Calculated properties

- tetragonal SnP, -2% biaxial strain in the (001) plane: GGA-PBE strain perpendicular to the (001) plane 1.679 %